First-principles data

- Ir2Co3Ni3 (Pmm2), (1,1) superlattice: SevenNet-0 (machine-learned potential) heat of formation 0.0 eV/atom
- Au3GaTe2Se2 (Cm), 2 + 2 superlattice: HSE (remark: doubtful: it includes the strain energy of another functional's geometry) heat of formation -0.1 eV/atom
- PdPtAuZn (P4/mmm), 1 + 1 superlattice: r²SCAN+rVV10 (remark: doubtful: it includes the strain energy of another functional's geometry) heat of formation -0.3 eV/atom
- Pb2Mg2Sn2Te3Se3 (Pc), 2 + 2 superlattice: GGA-PBEsol heat of formation -0.6 eV/atom
- Ca2SiGeO6 (Fm-3m), (1,1) superlattice: MACE-MPA-0 (machine-learned potential) heat of formation -2.6 eV/atom
- Hf2CoPd (Amm2): LAK (remark: doubtful: it includes the strain energy of another functional's geometry) heat of formation -0.3 eV/atom
- Zn2VSe4 (I-4): AM05 (remark: doubtful: it includes the strain energy of another functional's geometry) heat of formation -0.5 eV/atom
- Co8NiPd (Pmmn), (2,2) superlattice: GGA-PBEsol heat of formation 0.0 eV/atom
- Cs2BaSrSb2 (Pccm), (1,1) superlattice: HSE heat of formation -0.9 eV/atom
- Ta2RhCu5 (Amm2): PET-OMat-S (machine-learned potential) heat of formation 0.0 eV/atom
- VMnCr (Cmme), (2,2) superlattice: GGA-PBEsol heat of formation -0.1 eV/atom
- Ta6FeRu (Amm2), 1 + 1 superlattice: GGA-PBEsol heat of formation -0.1 eV/atom
- Hg5ZnSe2Te4 (P3m1): vdW-DF3-opt2 heat of formation -0.1 eV/atom
- IrSn2 (Fm-3m): PET-OMAD-S (machine-learned potential) heat of formation -0.3 eV/atom
- TiNi4 (R-3m): GGA-PBEsol heat of formation 0.0 eV/atom
- BaSrMg4Cu2In2 (P4mm), (1,1) superlattice: GGA-PBEsol heat of formation -0.2 eV/atom